crystal; space group; case; functional; result
gold sesquioxide (Au2O3); #43; Nd at the Au position; r2SCAN with HSE06 band edges; "number of unpaired electrons outside 4f shells in charge state +1 1; number of unpaired electrons outside 4f shells in charge state 0 0.00"
Sr2CoRuSi2; #115; -; r2SCAN+rVV10; "relaxation strain of the exfoliated layer -0.3 %; interlayer distance in the bulk crystal 8.55 Å; nearest atom-pair distance across the interlayer gap 4.48 Å"
calcium molybdenum oxide (CaMoO4); #141; (110) surface, top layer 2 O, then CaMo; DFT-r2SCAN; surface energy 0.58 J m-2
Gd2W4O15(010) surface; #2; top layer O, then O and W; DFT-r2SCAN; surface energy 0.98 J m-2